DFT results

Q: What does HSE give for K2CdBr2Cl2 (C2/m) (-0.75% biaxial strain in the (001) plane)?
A: The longest distance from Br to its first shell of neighbours is 2.869 Å and the strain normal to the (001) plane is 0.681 %.

Q: What does r²SCAN give for AgPbBr3 (Pm) (+1.2% biaxial strain in the (001) plane) (remark: doubtful: two programs disagree under PBEsol)?
A: The longest distance from Br to its first shell of neighbours is 3.101 Å.

Task: estimate the HSE result for ordered FrMnBr0.5Cl2.5 (Amm2) (+1.6% uniaxial strain along [100]) (remark: not the ground state).
Answer: longest distance from Br to its first shell of neighbours 2.727 Å

Q: What does r²SCAN give for Cs2KInBr4 (P2/m) (at 4.5 GPa)?
A: The longest distance from Br to its first shell of neighbours is 3.432 Å and the change in volume is -18.30 %.

Task: estimate the HSE06+D3 result for GaBrI2 (P-1) (at 4 GPa).
Answer: longest distance from Br to its first shell of neighbours 2.280 Å and change in volume -26.80 %

Task: estimate the r2SCAN+D3(BJ) result for Ca2PbBr6 (C2/m) (-1.2% biaxial strain in the (001) plane).
Answer: longest distance from Br to its first shell of neighbours 3.030 Å and strain normal to the (001) plane 1.230 %

Q: What does r²SCAN give for KTl2InBr4 (P2/m) (-0.8% biaxial strain in the (100) plane)?
A: The longest distance from Br to its first shell of neighbours is 3.355 Å and the strain normal to the (100) plane is 1.153 %.

Q: What does r²SCAN give for Tl2HSeBr (P21/m) (-1.2% biaxial strain in the (001) plane)?
A: The longest distance from Br to its first shell of neighbours is 3.115 Å and the strain normal to the (001) plane is 1.256 %.

Task: estimate the r2SCAN+D3(BJ) result for GaCl2Br (C2/m) (at 1.5 GPa).
Answer: longest distance from Br to its first shell of neighbours 2.261 Å and change in volume -10.84 %

Q: What does HSE06+D3 give for ordered BBr0.5I2.5 (Pm) (at 6 GPa)?
A: The longest distance from Br to its first shell of neighbours is 1.885 Å and the change in volume is -35.05 %.

Task: estimate the GGA-PBEsol result for RbC2N2Br (C2/m) (-1.5% biaxial strain in the (001) plane).
Answer: longest distance from Br to its first shell of neighbours 2.097 Å

Q: What does HSE06+D3 give for GaBr2I (C2/m) (at 2 GPa)?
A: The longest distance from Br to its first shell of neighbours is 2.448 Å and the change in volume is -19.35 %.

Q: What does r²SCAN give for CaBiS2Br (C2/m) (+1% biaxial strain in the (010) plane)?
A: The longest distance from Br to its first shell of neighbours is 2.867 Å and the strain normal to the (010) plane is -0.448 %.

Q: What does r²SCAN give for Li3H3I2ClBr3 (Cm) (+1% biaxial strain in the (001) plane)?
A: The longest distance from Br to its first shell of neighbours is 2.767 Å and the strain normal to the (001) plane is -0.426 %.

Q: What does r²SCAN give for RbK2NaBr4 (P2/m) (+1.5% biaxial strain in the (001) plane)?
A: The longest distance from Br to its first shell of neighbours is 3.427 Å and the strain normal to the (001) plane is -1.568 %.

Q: What does r²SCAN give for Cs2PbBrI3 (Immm) (+1.6% biaxial strain in the (001) plane)?
A: The longest distance from Br to its first shell of neighbours is 3.014 Å and the strain normal to the (001) plane is -0.695 %.

Task: estimate the r2SCAN+D3(BJ) result for ordered Ta0.5Nb0.5OBr2I (Cm) (+1.6% uniaxial strain along [001]).
Answer: longest distance from Br to its first shell of neighbours 2.446 Å and mean transverse strain -0.329 %

Q: What does r²SCAN give for Rb2ZrCl2Br4 (C2/m) (+2% uniaxial strain along [010])?
A: The longest distance from Br to its first shell of neighbours is 2.650 Å and the mean transverse strain is -0.459 %.

Q: What does HSE06+D3 give for IBr3 (P-1) (at 2 GPa)?
A: The longest distance from Br to its first shell of neighbours is 3.339 Å and the change in volume is -17.99 %.